DFT results

Formula, Space group, Functional, Result
NaMnCrF6, "P-421m, no. 113", r²SCAN+U, enthalpy of formation -2.99 eV/atom
Tl3AlTe3, "P-1, no. 2", r2SCAN, total magnetic moment per atom 0.00 μ_B/atom
Mn3As2, P42/mcm, r2SCAN, enthalpy of formation -0.42 eV/atom
NaCr3O8, "C2/m, no. 12", r2SCAN, maximum atomic magnetic moment μ_max 2.24 μ_B; saturation magnetic polarisation J_s 0.00 T; energy of the lowest non-ferromagnetic order relative to the ferromagnetic state -9.9 meV per magnetic atom